DFT results

Crystal; Symmetry; System; Method; Result
Mg₃Te₂Se; Cmc2₁, No. 36; temperature: 600, bands: hse06, carriers: holes, doping: 19; perturbation theory (r2SCAN); electronic dielectric constant supplied to AMSET 4.8
Li₂Nb₄O₁₁; R3̄c, No. 167; -; r2SCANh; "electronic contribution to the dielectric constant 5.12; frequency of the lowest Γ-point optical mode -79 cm^-1; maximum phonon frequency ω_max at Γ (with NAC) 910 cm^-1"
CuNpS2; P21/c; -; r2SCANh; "energy gap at the r²SCANh level 1.41 eV; ΔE_g (smallest vertical gap minus band gap, r²SCANh) 0.02 eV"
LaCo₂B₂(001); I4/mmm, No. 139; spin-restricted; r²SCAN; work function φ 1.94 eV
CsErSe2; R-3m; -; r2SCAN+rVV10; "mass density 6.07 g/cc; decomposition energy (negative if stable) -93 meV per atom"
Sc₅Ru; Cmmm, No. 65; -; r²SCAN; atomic volume 21.4 Å³/atom
MgZn₃Se₄; I4̄2m, No. 121; -; r2SCAN+rVV10; magnetic moment per atom 0.00 Bohr magnetons per atom
Ca₂Cu₃; Cmce, No. 64; -; r²SCAN; formation energy from the elements -0.10 eV per atom